First-principles data

Al2SeS (P2/m) / MGGAC / calculated energy band gap: 2.37 eV
Na₂AsPS₄ (#1), uniaxial [001] strain of +2% / PBEsol / average volume per atom: 22.7 A^3/atom
SrSnTe2 (Cm) / TASK / calculated energy band gap: 1.34 eV
Ga₄Ni₃CoGe₄ (#121), uniaxial [110] strain of -1.2% / PBEsol / lowest ω_opt(Γ) (< 0 if imaginary): 94.38 cm⁻¹
SnAlSr (#187) / SCAN / heat of formation: -0.48 eV per atom
LaIn2AuO6 (P-1) / r²SCAN (remark: without LO-TO splitting) / ω_max(Γ): 615 cm⁻¹
Ir₂P₂TeS (#4) / PET-OMat-S (machine-learned potential) / incompressibility: 164 GPa
YScCu (P4/nmm) / optB88-vdW / density of states N(E) averaged over approximately EF ± 0.2 eV: 1.268 states/eV per atom